First-principles data

MgTiH4 (P4/mmm) by r2SCAN -> ρ 2.64 g/cc, signed distance to the hull of all other phases (positive above) 44 meV per atom, cohesive energy 2.98 eV atom⁻¹
Ca3NiMn6O16 (Cm) by r2SCAN -> ρ 4.34 g/cc, signed distance to the hull of all other phases (positive above) 34 meV per atom, cohesive energy 5.22 eV atom⁻¹
KPF6 (P-3m1) by r2SCAN+rVV10 -> ρ 2.35 g/cc, cohesive energy 4.23 eV atom⁻¹; vs experiment: KPF6 (phase not stated): density 2.55 g/cm³ (298 K)
FeWCl6 (P2) by r2SCAN+U+rVV10 -> ρ 4.15 g/cc, signed distance to the hull of all other phases (positive above) 22 meV per atom
Sb (Cmce) by r2SCAN+rVV10 -> ρ 6.32 g/cc, signed distance to the hull of all other phases (positive above) 39 meV per atom, cohesive energy 2.76 eV atom⁻¹, density of states at the Fermi level 0.08 per eV per atom; vs experiment: Sb (A7, R-3m): density 6.62 g/cm³; Sb (R-3m): cohesive energy 262 kJ/mol, or 2.72 eV per atom (atomisation energy)
CuCd2O3 (Immm) by r2SCAN -> ρ 7.74 g/cc, cohesive energy 3.42 eV atom⁻¹, density of states at the Fermi level 0.005 per eV per atom
PdInSn (R-3m), without spin polarization by r2SCAN -> ρ 8.48 g/cc, cohesive energy 3.68 eV atom⁻¹, density of states at the Fermi level 0.352 per eV per atom
Li3Sr2NbN4 (C2/c) by r2SCAN -> ρ 4.04 g/cc, signed distance to the hull of all other phases (positive above) 19 meV per atom, cohesive energy 4.41 eV atom⁻¹